First-principles data

We ran r2SCAN+rVV10 on tetragonal AuGaSe2 (space group P42/m, #84) and found that its per-axis rms displacement of Au atoms from equilibrium at 0 K is 0.043 angstrom, its per-axis rms displacement of Ga atoms from equilibrium at 0 K is 0.049 angstrom and its per-axis rms displacement of Se atoms from equilibrium at 0 K is 0.048 angstrom.
When Ge2SiAs3 (space group C2/m) is calculated with r2SCAN+rVV10, the per-axis rms displacement of Ge atoms from equilibrium at 0 K is 0.042 angstrom, the per-axis rms displacement of Si atoms from equilibrium at 0 K is 0.050 angstrom and the per-axis rms displacement of As atoms from equilibrium at 0 K is 0.043 angstrom.